First-principles data

HSE06 predicts that the neutral Zr self-interstitial in Zr6Al2P (zirconium aluminum phosphide) in P-62m (27-atom cell, chemical potentials of the pure elements) (remark: doubtful: it includes the strain energy of another functional's geometry) has an E_f of 2.67 eV. SevenNet-0 (machine-learned potential) predicts that a neutral S interstitial in LaSF in P63/mmc (24-atom cell, from the pure elements) has an E_f of 1.08 eV. r2SCAN predicts that a neutral Cl vacancy in FrKCl2 in R-3m (28-atom cell, from the pure elements) has an E_f of 4.68 eV. PBEsol predicts that a neutral Te vacancy (next to 4 Mg) in Mg3Zn3S4Te2 in P3m1 (36-atom cell, from the pure elements) has an E_f of 1.99 eV. SevenNet-l3i5 (machine-learned potential) gives a neutral La-on-Ni antisite defect (next to 3 Ga, 1 La, 3 Ni and 3 Y) in LaYNi4Ga2 intermetallic in P-6m2 (32-atom cell, chemical potentials of the pure elements) an E_f of 1.93 eV. r2SCAN+rVV10 predicts that a neutral Rh vacancy in TiRh4Al3 in P4/mmm (32-atom cell, from the pure elements) has an E_f of 1.86 eV. HSE06+D3(BJ) gives a neutral Ta vacancy in TaSn2S4Se2 in P-3m1 (36-atom cell, from the pure elements) (remark: doubtful: it includes the strain energy of another functional's geometry) an E_f of 3.69 eV. PBEsol gives the neutral I self-interstitial in LiAg3I4 (lithium silver iodide) in I-42m (32-atom cell, chemical potentials of the pure elements) (remark: doubtful) an E_f of 0.92 eV. SevenNet-0 (machine-learned potential) predicts that a neutral missing Te atom in Cd2HgSe2Te in Cm (36-atom cell, chemical potentials of the pure elements) has an E_f of 1.70 eV. SCAN gives a neutral missing In atom in Mg2InN (magnesium indium nitride) in R-3m (28-atom cell, chemical potentials of the pure elements) (remark: doubtful: it includes the strain energy of another functional's geometry) an E_f of 0.63 eV. HSE06 predicts that the neutral Pb self-interstitial in Cs2PbSn2Te4 (cesium lead tin telluride) in C2/m (27-atom cell, chemical potentials of the pure elements) has an E_f of 1.31 eV. r2SCAN gives the neutral Li self-interstitial in Li2MnF5 (lithium manganese fluoride) in C2/c (32-atom cell, chemical potentials of the pure elements) an E_f of -2.78 eV. SG4 gives a neutral missing Sn atom (site 4 of 4) in Au3Cu5Sn8 intermetallic in P-3m1 (48-atom cell, chemical potentials of the pure elements) (remark: doubtful: it includes the strain energy of another functional's geometry) an E_f of 1.82 eV. r2SCAN+D3(BJ)-ATM predicts that a neutral missing Sr atom (16-fold site) in SrPt3 intermetallic in R-3m (Pt-rich case, periodic cell with 36 atoms) has an E_f of 0.41 eV. vdW-DF-cx predicts that a neutral missing Sr atom in SrBiBS4 in P-1 (28-atom cell, chemical potentials of the pure elements) (remark: doubtful: it includes the strain energy of another functional's geometry) has an E_f of 6.50 eV. PBEsol gives a neutral Li interstitial in TiSiO4 in F-43m (24-atom cell, chemical potentials of the pure elements) an E_f of 1.11 eV. r2SCAN-L predicts that a neutral H interstitial in Ba3AlSn2O9 (barium aluminum tin oxide) in P-3m1 (30-atom cell, chemical potentials of the pure elements) (remark: doubtful: it includes the strain energy of another functional's geometry) has an E_f of -1.39 eV. HSE06 gives a neutral Sc-on-K antisite defect in KScSeTe in R3m (28-atom cell, chemical potentials of the pure elements) (remark: doubtful: it includes the strain energy of another functional's geometry) an E_f of 2.05 eV. MACE-MPA-0 (machine-learned potential) predicts that a neutral C vacancy (site 3 of 4) in ZrSi2C3 in Pmm2 (48-atom cell, from the pure elements) has an E_f of -1.00 eV. r2SCAN predicts that a neutral missing Sr atom in Sr4RuFe3O12 (strontium ruthenium iron oxide) in P4/mmm (40-atom cell, chemical potentials of the pure elements) has an E_f of 8.56 eV. HSE06 predicts that a neutral missing Cu atom (next to 8 Ag and 4 Cu) in Ag5Cu3 intermetallic in Cm (Cu-rich case, periodic cell with 32 atoms) (remark: doubtful: it includes the strain energy of another functional's geometry) has an E_f of 0.79 eV. HSE06 predicts that a neutral missing Bi atom in Hf3Zr3GaBi2 intermetallic in P-62m (27-atom cell, chemical potentials of the pure elements) (remark: doubtful: it includes the strain energy of another functional's geometry) has an E_f of 4.33 eV. r2SCAN gives a neutral Bi-on-Zr antisite defect in ZrPd6Bi intermetallic in P4/mmm (32-atom cell, chemical potentials of the pure elements) an E_f of 2.80 eV. LAK gives a neutral missing N atom (site 8 of 8) in InGa4Al3N8 (indium gallium aluminum nitride) in P3m1 (48-atom cell, chemical potentials of the pure elements) (remark: doubtful: it includes the strain energy of another functional's geometry) an E_f of 5.62 eV.